DFT results

a free-standing (001) film of 6 cation layers cut from brookite (Pbca) TiO2, indexed on a 9.2 × 5.4 × 5.1 Å cell, with 1 × (3 O replaced by 2 N) on each face per 50 Å² cell by one-shot HSE06 on r²SCAN+rVV10 orbitals and geometries (remark: not checked against measurements; these methods wrongly put other TiO2 phases below rutile) => energy relative to the bulk rutile (P42/mnm) phase and free NH3 and H2O at 0 K 549.5 meV per cation, energy of the crystal that it was cut from relative to the bulk rutile (P42/mnm) phase -42.7 meV per cation